{"compound": "Mg2CdZnO4", "space_group": "P4mm, No. 99", "method": "rev-vdW-DF2", "V/N [A^3/atom]": 12}
{"compound": "rutile-type ZrO2", "system": "-0.75% (001) biaxial strain", "method": "DFT-PBEsol", "lattice parameter a [Å]": 4.817, "c [Å]": 3.259, "ρ [g/cm3]": 5.410, "nearest-neighbor distance averaged over all atoms [Å]": 2.084, "minimum distance from Zr to its nearest neighbors [Å]": 2.084, "maximum first-shell bond length around zirconium [Å]": 2.099, "experiment": "unstrained ZrO2 (phase not stated): density 6.1 g/cm³ (structural zirconia ceramic)"}